First-principles data

Y2IrGa (P4/mmm, #123) was studied in r2SCAN, where its n(Y 4d) per atom summed over filled states equals 2.1, its Y 4d-band center vs. EF (occupied states) equals -2.50 eV, its n(Ir 5d) per atom summed over filled states equals 8.1, its Ir 5d-band center vs. EF (occupied states) equals -2.42 eV, its n(Ga 4s) per atom summed over filled states equals 1.2 and its Ga 4s-band center vs. EF (occupied states) equals -6.62 eV.
CsNpBS4 (P2_1/m, #11) was studied in r2SCAN, where its n(Cs 5p) per atom summed over filled states equals 6.0, its Cs 5p-band center vs. VBM (occupied states) equals -8.07 eV, its n(Np 6d) per atom summed over filled states equals 2.2, its n(Np 5f) per atom summed over filled states equals 3.9, its Np 5f-band center vs. VBM (occupied states) equals -1.04 eV and its n(B 2p) per atom summed over filled states equals 2.3.
K3PuO4(OH)2·2H2O (P2_1/c, #14) was studied in r²SCAN+U, where its n(K 3p) per atom summed over filled states equals 6.0, its K 3p-band center vs. VBM (occupied states) equals -11.61 eV, its n(Pu 6d) per atom summed over filled states equals 1.7, its Pu 6d-band center vs. VBM (occupied states) equals -3.05 eV, its n(Pu 5f) per atom summed over filled states equals 4.8 and its Pu 5f-band center vs. VBM (occupied states) equals -1.64 eV.
Within r2SCAN, NbCoCuGa (F-43m, #216) is found to have a n(Nb 4d) per atom summed over filled states of 4.5, a Nb 4d-band center vs. VBM (occupied states) of -2.91 eV, a n(Co 3d) per atom summed over filled states of 7.9, a Co 3d-band center vs. VBM (occupied states) of -2.03 eV, a n(Cu 3d) per atom summed over filled states of 9.7 and a Cu 3d-band center vs. VBM (occupied states) of -3.72 eV.
Within r2SCAN, Nb3SnH2 (Ama2, #40) is found to have a n(Nb 4d) per atom summed over filled states of 4.4, a Nb 4d-band center vs. EF (occupied states) of -2.67 eV, a n(Sn 5s) per atom summed over filled states of 1.2, a Sn 5s-band center vs. EF (occupied states) of -8.63 eV, a n(Sn 5p) per atom summed over filled states of 2.8 and a Sn 5p-band center vs. EF (occupied states) of -3.57 eV.
Pd8AgAs2 (Cm, #8) was studied in r2SCAN, where its n(Pd 4d) per atom summed over filled states equals 9.3, its Pd 4d-band center vs. EF (occupied states) equals -2.73 eV, its n(Ag 4d) per atom summed over filled states equals 9.8, its Ag 4d-band center vs. EF (occupied states) equals -4.10 eV, its n(As 4s) per atom summed over filled states equals 1.6 and its As 4s-band center vs. EF (occupied states) equals -12.07 eV.
Within r2SCAN, ZrTiPd (I4mm, #107) is found to have a n(Zr 4d) per atom summed over filled states of 3.1, a Zr 4d-band center vs. EF (occupied states) of -1.61 eV, a n(Ti 3d) per atom summed over filled states of 2.8, a Ti 3d-band center vs. EF (occupied states) of -1.49 eV, a n(Pd 4d) per atom summed over filled states of 9.2 and a Pd 4d-band center vs. EF (occupied states) of -3.86 eV.
Within r2SCAN, LaMg2Ge (P4/mmm, #123) is found to have a n(La 5d) per atom summed over filled states of 2.9, a La 5d-band center vs. EF (occupied states) of -1.83 eV, a n(La 4f) per atom summed over filled states of 0.1, a La 4f-band center vs. EF (occupied states) of -1.13 eV, a n(Ge 4s) per atom summed over filled states of 1.5 and a Ge 4s-band center vs. EF (occupied states) of -8.09 eV.
SbICl4 (P1) was studied in r²SCAN+rVV10, where its n(Sb 5s) per atom summed over filled states equals 1.8, its Sb 5s-band center vs. VBM (occupied states) equals -7.63 eV, its n(Sb 5p) per atom summed over filled states equals 2.1, its n(I 5p) per atom summed over filled states equals 4.7, its I 5p-band center vs. VBM (occupied states) equals -1.45 eV and its n(Cl 3p) per atom summed over filled states equals 5.4.
PuGe2 (I4_1/amd, #141) was studied in r2SCAN, where its n(Ge 4p) per atom summed over filled states equals 2.6 and its Ge 4p-band center vs. EF (occupied states) equals -3.43 eV.
BaMg2In2 (I4/mmm) was studied in r2SCAN, where its n(Ba 5p) per atom summed over filled states equals 6.0, its Ba 5p-band center vs. EF (occupied states) equals -13.75 eV, its n(In 5s) per atom summed over filled states equals 1.5, its In 5s-band center vs. EF (occupied states) equals -5.43 eV, its n(In 5p) per atom summed over filled states equals 3.2 and its In 5p-band center vs. EF (occupied states) equals -1.50 eV.
FePt4Zn3 (Pmma, #51) was studied in r2SCAN, where its n(Fe 3d) per atom summed over filled states equals 6.4, its Fe 3d-band center vs. EF (occupied states) equals -3.90 eV, its n(Pt 5d) per atom summed over filled states equals 9.2, its Pt 5d-band center vs. EF (occupied states) equals -3.50 eV, its n(Zn 3d) per atom summed over filled states equals 10 and its Zn 3d-band center vs. EF (occupied states) equals -7.44 eV.